{"formula": "MoWP2Br2", "case": "2D sheet", "xc": "PW91", "remark": "doubtful: it includes the strain energy of another functional's geometry", "energy of mixing from MoPBr and WPBr as such sheets [meV/atom]": -3.695}
{"formula": "MoW3P4Br4", "case": "2D sheet", "xc": "DFT (PBE)", "remark": "doubtful: the cell and its end members may not have kept one structure", "energy of mixing from MoPBr and WPBr as such sheets [meV/atom]": -2.733}